First-principles data

Compound & Symmetry & Theory & Result \\
\hline
ordered Cd$_{0.5}$Zn$_{0.5}$Te & Cm, No. 8 & r2SCAN+rVV10 and r2SCAN & stiffness coefficient c$_{44}$ 16.3 GPa; stiffness coefficient c$_{55}$ 21.0 GPa; stiffness coefficient c$_{66}$ 15.2 GPa; stiffness coefficient c$_{15}$ 7.8 GPa; stiffness coefficient c$_{25}$ -3.0 GPa; stiffness coefficient c$_{35}$ -1.2 GPa \\
AgCuIn2Sn2S8 & Imm2 & r²SCAN & stiffness coefficient c$_{44}$ 37.6 GPa; stiffness coefficient c$_{55}$ 42.6 GPa; stiffness coefficient c$_{66}$ 16.8 GPa \\
Ag1 Cu1 In2 S4 & I$\bar{4}$, No. 82 & r²SCAN & stiffness coefficient c$_{11}$ 80.9 GPa; stiffness coefficient c$_{12}$ 57.8 GPa; stiffness coefficient c$_{13}$ 59.4 GPa; stiffness coefficient c$_{33}$ 85.4 GPa; stiffness coefficient c$_{44}$ 28.2 GPa; stiffness coefficient c$_{66}$ 29.9 GPa \\
ordered Sn$_{0.5}$Ge$_{0.5}$Se & Pmc2$_1$, No. 26 & r2SCAN+rVV10 and r2SCAN & stiffness coefficient c$_{11}$ 81.5 GPa; stiffness coefficient c$_{12}$ 32.2 GPa; stiffness coefficient c$_{13}$ 12.3 GPa; stiffness coefficient c$_{22}$ 36.5 GPa; stiffness coefficient c$_{23}$ 14.5 GPa; stiffness coefficient c$_{33}$ 54.6 GPa \\
B4 In1 O7 & Pmn2$_1$, No. 31 & r2SCAN and HSE06 & stiffness coefficient c$_{11}$ 307 GPa; stiffness coefficient c$_{12}$ 60.8 GPa; stiffness coefficient c$_{13}$ 49.6 GPa; stiffness coefficient c$_{22}$ 320 GPa; stiffness coefficient c$_{23}$ 40.4 GPa; stiffness coefficient c$_{33}$ 364 GPa \\
Ag2 Be1 Ge1 Se4 & I$\bar{4}$, No. 82 & r²SCAN & stiffness coefficient c$_{16}$ -0.4 GPa \\
NiMnV4O12 & C2 & r2SCAN+U and HSE06 & stiffness coefficient c$_{11}$ 107 GPa; stiffness coefficient c$_{12}$ 47.6 GPa; stiffness coefficient c$_{13}$ 43.6 GPa; stiffness coefficient c$_{22}$ 87.8 GPa; stiffness coefficient c$_{23}$ 37.3 GPa; stiffness coefficient c$_{33}$ 114 GPa \\
δ1-LiZnPO$_4$ & - & r²SCAN & stiffness coefficient c$_{11}$ 99.6 GPa; stiffness coefficient c$_{12}$ 34.2 GPa; stiffness coefficient c$_{13}$ 45.8 GPa; stiffness coefficient c$_{22}$ 103 GPa; stiffness coefficient c$_{23}$ 37.3 GPa; stiffness coefficient c$_{33}$ 90.0 GPa \\
InAl2P3 & Cc & r²SCAN & stiffness coefficient c$_{11}$ 152 GPa; stiffness coefficient c$_{12}$ 53.2 GPa; stiffness coefficient c$_{13}$ 43.4 GPa; stiffness coefficient c$_{22}$ 153 GPa; stiffness coefficient c$_{23}$ 43.5 GPa; stiffness coefficient c$_{33}$ 161 GPa \\
ordered AgInSe$_{0.5}$S$_{1.5}$ & C2, No. 5 & r2SCAN+rVV10 and r2SCAN & stiffness coefficient c$_{44}$ 17.9 GPa; stiffness coefficient c$_{55}$ 11.4 GPa; stiffness coefficient c$_{66}$ 19.7 GPa; stiffness coefficient c$_{15}$ -7.0 GPa; stiffness coefficient c$_{25}$ -0.6 GPa; stiffness coefficient c$_{35}$ 3.7 GPa \\
MgTa2O6 & P321 & r²SCAN & stiffness coefficient c$_{11}$ 335 GPa; stiffness coefficient c$_{12}$ 123 GPa; stiffness coefficient c$_{13}$ 154 GPa; stiffness coefficient c$_{33}$ 345 GPa; stiffness coefficient c$_{44}$ 140 GPa; stiffness coefficient c$_{14}$ 2.9 GPa \\
Mg3 O12 Si4 & Cc, No. 9 & r2SCAN+rVV10 and r2SCAN & stiffness coefficient c$_{46}$ -4.1 GPa \\